Calculated properties

According to HSE06 on r2SCAN+rVV10 geometries, antipolar o-Hf0.5Zr0.5O2 (Pbca) (epitaxial constraint: polar phase (111), biaxial strain +3%, orientation of lowest energy for this phase, 1 SQS, Hf16Zr16O64) (remark: not checked against measurements) has a calculated band gap of 5.42 eV.
According to HSE, Ti-doped m-ZrO2 (P21/c), 12.5 cat% Ti (0 GPa, Zr28Ti4O64 quasirandom supercell, single configuration) (remark: not checked against measurements) has a calculated band gap (counting any defect levels) of 4.68 eV.
According to r²SCAN, layered hexagonal (held flat) Al0.67Sc0.33N with B on 16.7% of the cation sites (clamped to the wurtzite phase's (0001) plane at +2% biaxial strain, one quasi-random Al24Sc16B8N48 cell) (remark: the same calculation in HSE06 missed its lab check) has a calculated band gap (counting any defect levels) of 2.10 eV.
At the r2SCAN+rVV10 level, the 8-formula-unit SrTiO3 perovskite supercell with 4 La substituted for Sr and 4 Sc for Ti (single stress-free SQS cell, P1) (remark: not checked against measurements) shows a calculated band gap of 2.90 eV.
At the DD-PBE0 on r2SCAN+rVV10 geometries level, (Be, Ta) co-doped rutile TiO2 with 1 Be and 2 Ta on Ti sites in 16 formula units (lowest-energy config. found, stress = 0, SG Cm) (remark: not checked against measurements; the rutile cell is partly reconstructed; the rutile cell can't hold a distortion that may lower it) shows a calculated band gap of 3.29 eV.
At the HSE06 on r2SCAN+rVV10 geometries level, TiO2 (rutile) (C2/m phase, (111) film, biaxial strain of -1%) (remark: not checked against measurements) shows a calculated band gap of 3.42 eV.
At the HSE06 on r2SCAN+rVV10 geometries level, rutile TiO2 with 5 Hf for Ti in 8 formula units (one quasi-random cell, stress-free, space group Imm2) (remark: not checked against measurements) shows a calculated band gap of 4.24 eV.
At the LDA level, perovskite SrTiO3 with 1 La for Sr and 1 Al for Ti in 4 formula units (lowest arrangement found, (111) film clamped to the lattice of SrRuO3, space group P1) (remark: not checked against measurements; for one orientation of the dopants) shows a calculated band gap of 1.99 eV.
At the HSE06 on r2SCAN+rVV10 geometries level, wurtzite GaN with Sc on 16.7% of the cation sites (stress-free, one quasi-random Ga40Sc8N48 cell, lowest unconstrained path found for polarization reversal in 48 formula units) shows a calculated band gap (at the transition state) of 3.22 eV.
According to HSE06 on r2SCAN+rVV10 geometries, vacancy-compensated Ti-doped GaN in the layered hexagonal phase, kept flat, with 12.5% Ti and 4.17% vacancies per cation site (0 GPa, Ga40Ti6N48 quasirandom supercell, single configuration) (remark: this method missed its lab check) has a calculated band gap (counting any defect levels) of 2.68 eV.
At the HSE06 on r2SCAN+rVV10 geometries level, wurtzite AlN doped with 27.1% Sc on the cation sites ((0001) epitaxial film, biaxial strain of +1%, alloy modelled by one Al35Sc13N48 SQS, spatially uniform P reversal passing through hexagonal BN-like layers) shows a calculated band gap (at the transition state) of 2.78 eV.
According to HSE06 on r2SCAN+rVV10 geometries, wurtzite Al0.75Sc0.25N with In on 12.5% of the cation sites (stress-free, one quasi-random Al30Sc12In6N48 cell, uniform polarization reversal through the layered hexagonal structure) has a calculated band gap (at the transition state) of 3.23 eV.
At the HSE06 on r2SCAN+rVV10 geometries level, a SrTiO3–BaTiO3 perovskite superlattice with (111) orientation (period: 1 + 1 cation planes, stress: zero, space group: R3m) (remark: not checked against measurements) shows a calculated band gap of 3.63 eV.
According to r2SCAN+rVV10, P21/c HfO2 with 3.12% of the cations replaced by Ca, charge-balanced by O vacancies at 1.56% site concentration (epitaxial constraint: polar phase (001), biaxial strain +1%, orientation of lowest energy for this phase, 1 SQS, Hf31CaO63) (remark: not checked against measurements) has a calculated band gap (counting any defect levels) of 4.29 eV.
According to HSE06 on r2SCAN+rVV10 geometries, the layered Ruddlesden-Popper perovskite Sr5Ti4O13 ((001) film at -0.5% biaxial strain, space group Ccce) (remark: not checked against measurements) has a calculated band gap of 3.41 eV.
At the GGA-PBEsol level, Gd-doped rutile TiO2 with 2 Gd replacing Ti and 1 O vacancy per 8 formula units (zero-stress geometry, most favorable configuration found, SG Imm2) (remark: not checked against measurements; its symmetry isn't settled; 4f levels left out) shows a calculated band gap of 2.61 eV.